At the HSE06+D3(BJ) level, orthorhombic V₃NbS₈ (space group Imm2) (remark: doubtful: it includes the strain energy of another functional's geometry) shows an alloy formation enthalpy from the P63/mmc parent compounds NbS₂ and VS₂ of -1.044 meV/atom.